First-principles data

Task: estimate the r2SCAN result for Heusler TiRu₂Si.
Answer: orientation-averaged linear expansion coefficient α(300 K) 6.5 ppm/K, linear thermal expansivity α averaged over the range 300–1000 K 7.1 ppm/K, mean linear CTE at room temperature (full QHA) 6.7 ppm/K, Gruneisen constant at room temperature 1.85, isochoric temperature derivative of pressure at room temperature 5.1 MPa/K and ΔV_ZP/V_static 0.40 % of volume